At the evGW0@r2SCAN level, monoclinic YScGe₂O₇ in No. 5 shows a calculated direct gap Eg,dir of 6.813 eV.